Simulation summary

1. CHC(O)CO* dissociation into CHCO* and CO* on Ir(100): harmonic transition-state theory on RPBE//rev-vdW-DF2 log10 of the forward rate constant in s⁻¹ (200 °C) 12.6, log10 of the forward rate constant in s⁻¹ (300 °C) 12.7, log10 of the forward rate constant in s⁻¹ (400 °C) 12.8, log10 of the backward rate constant in s⁻¹ (300 °C, per site at unit coverages) -3.2
2. the reaction Al(CH3)3* → Al(CH3)2* + CH3* on Rh(211) precovered with 7.5 CH3 per nm², 1.07 nm² cell: harmonic transition-state theory on optB88-vdW//rev-vdW-DF2 (remark: the same calculation in rev-vdW-DF2 missed its lab check on clean surfaces' barriers; an adsorbed state may be short-lived; it may split as it lands; the layer rearranges into a higher form than its reference, and a lower one may exist; may be too fast, as any rise to the separated fragments isn't counted) log10 of the forward rate constant in s⁻¹ (200 °C) -3.9, log10 of the forward rate constant in s⁻¹ (300 °C) -1.6, log10 of the forward rate constant in s⁻¹ (400 °C) 0.1
3. reaction Ru(C6H6)(chd)* + O* → Ru(chd)* + cyclo[CH(O)CHCHCHCHCH]* on Ru(0001) precovered with 7.5 O per nm², 1.59 nm² cell, chd: 1,3-cyclohexadiene: harmonic transition-state theory on rev-vdW-DF2 (remark: this method missed its lab check on clean surfaces' barriers; the path may rise further; only an estimate, as no saddle converged; may be too fast, as any rise to the separated fragments isn't counted) log10 of the forward rate constant in s⁻¹ (200 °C, per site at unit coverages) 2.2, log10 of the forward rate constant in s⁻¹ (300 °C, per site at unit coverages) 3.9, log10 of the forward rate constant in s⁻¹ (400 °C, per site at unit coverages) 5.0
4. Al(CH3)3* dissociation to Al(CH3)2* and CH3* on the Al-terminated Al3Ta(110) surface at a precoverage of 8.6 Cl nm⁻², 1.4 nm² cell: harmonic transition-state theory on r2SCAN+rVV10//rev-vdW-DF2 (remark: the same calculation in rev-vdW-DF2 missed its lab check on clean surfaces' barriers; the surface itself rearranges; the layer rearranges into a lower form than its reference; the layer has a lower arrangement that the search missed; counts from the reactant's rearranged layer; the top may be too high, as its layer is in a higher form than the reactant's; may include a further rebuilding of the surface; only an estimate, as no saddle converged) log10 of the forward rate constant in s⁻¹ (200 °C) 3.4, log10 of the forward rate constant in s⁻¹ (300 °C) 4.8, log10 of the forward rate constant in s⁻¹ (400 °C) 5.8
5. reaction Ni(CH3CH(CH2)NCHCHNCH(CH3)CH3)(iPr-dad)* → Ni(iPr-dad)* + CH3CH(CH2)NCHCHNCH(CH3)CH3* on Al-terminated NiAl(100), iPr-dad: 1,4-diisopropyl-1,4-diazabutadiene: harmonic transition-state theory on optB88-vdW//rev-vdW-DF2 (remark: the same calculation in rev-vdW-DF2 missed its lab check on barriers; the saddle has no imaginary mode on a rigid slab; DFT didn't follow the whole path) log10 of the forward rate constant in s⁻¹ (200 °C) 4.6, log10 of the forward rate constant in s⁻¹ (300 °C) 6.0, log10 of the forward rate constant in s⁻¹ (400 °C) 7.0, log10 of the backward rate constant in s⁻¹ (300 °C, per site at unit coverages) -3.7
6. reaction Mo(C6H6)(CO)3* + O* → Mo(cyclo[CCHCHCHCHCH])(CO)3* + OH* on Mo(110) precovered with 9.1 O per nm², 1.75 nm² cell: harmonic transition-state theory on rev-vdW-DF2 (remark: this method missed its lab check on clean surfaces' barriers; the barrier may be far too high, as the path may not begin at the reactant's lowest pose; may be too fast, as any rise to the separated fragments isn't counted) log10 of the forward rate constant in s⁻¹ (200 °C, per site at unit coverages) -15.5, log10 of the forward rate constant in s⁻¹ (300 °C, per site at unit coverages) -10.4, log10 of the forward rate constant in s⁻¹ (400 °C, per site at unit coverages) -6.8
7. reaction Al(N(CH3)2)2(dmap)* → Al(N(CH3)2)2* + dmap* on Al/Cu-terminated η2-CuAl(001) (axes b < c < a), dmap: 1-dimethylamino-2-propoxide: harmonic transition-state theory on r2SCAN+rVV10//rev-vdW-DF2 (remark: the same calculation in rev-vdW-DF2 missed its lab check on barriers; the barrier may be too low, as DFT didn't follow the whole path) log10 of the forward rate constant in s⁻¹ (200 °C) 2.2, log10 of the forward rate constant in s⁻¹ (300 °C) 4.4, log10 of the forward rate constant in s⁻¹ (400 °C) 5.9, log10 of the backward rate constant in s⁻¹ (300 °C, per site at unit coverages) 6.0, log10 of the reaction probability per collision from the gas (300 °C) 0.0
8. SiHI2–H bond-breaking step SiH2I2* → SiHI2* + H* on Si-terminated t-MoSi2(112) with 2.4 (CH3)3CN nm⁻² preadsorbed, 1.65 nm² cell: harmonic transition-state theory on optB88-vdW//rev-vdW-DF2 (remark: the same calculation in rev-vdW-DF2 missed its lab check on clean surfaces' barriers; the barrier may be too low, as DFT didn't follow the whole path) log10 of the forward rate constant in s⁻¹ (200 °C) 8.2, log10 of the forward rate constant in s⁻¹ (300 °C) 9.1, log10 of the forward rate constant in s⁻¹ (400 °C) 9.7, log10 of the backward rate constant in s⁻¹ (300 °C, per site at unit coverages) 0.6, log10 of the reaction probability per collision from the gas (300 °C, if the layer doesn't block it) -3.1
9. the reaction CH2NH* → CH2* + NH* on Al/Cu-terminated θ-CuAl2(101): harmonic transition-state theory on rev-vdW-DF2 (remark: this method missed its lab check on barriers) log10 of the forward rate constant in s⁻¹ (200 °C) 0.1, log10 of the forward rate constant in s⁻¹ (300 °C) 2.4, log10 of the forward rate constant in s⁻¹ (400 °C) 4.1, log10 of the backward rate constant in s⁻¹ (300 °C, per site at unit coverages) -1.6, log10 of the reaction probability per collision from the gas (300 °C) -1.3
10. RuCl2(CO)3* → RuCl2(CO)2* + CO* on Al-terminated RuAl(100) with 3.7 C2H5 nm⁻² preadsorbed, 1.07 nm² cell: harmonic transition-state theory on RPBE//rev-vdW-DF2 (remark: the layer rearranges into a higher form than its reference, and a lower one may exist; may be too fast, as any rise to the separated fragments isn't counted) log10 of the forward rate constant in s⁻¹ (200 °C) -1.2, log10 of the forward rate constant in s⁻¹ (300 °C) 1.0, log10 of the forward rate constant in s⁻¹ (400 °C) 2.6
11. reaction Al(N(CH3)2)2(Me-amd)* → Al(N(CH3)2)2* + Me-amd* on Al-terminated Ni2Al3(10-11), Me-amd: N,N'-dimethylacetamidinate: harmonic transition-state theory on r2SCAN+rVV10//rev-vdW-DF2 (remark: the same calculation in rev-vdW-DF2 missed its lab check on barriers; the barrier may be far too high, as the path may not begin at the reactant's lowest pose; no saddle, as the path falls straight to the products) log10 of the forward rate constant in s⁻¹ (200 °C) 8.0, log10 of the forward rate constant in s⁻¹ (300 °C) 9.0, log10 of the forward rate constant in s⁻¹ (400 °C) 9.7, log10 of the backward rate constant in s⁻¹ (300 °C, per site at unit coverages) 4.1, log10 of the reaction probability per collision from the gas (300 °C) 0.0